Computed values

With PBE+U, we obtain for Cr4NiMn7O16 in C222 an E_f of -2.1 eV/atom.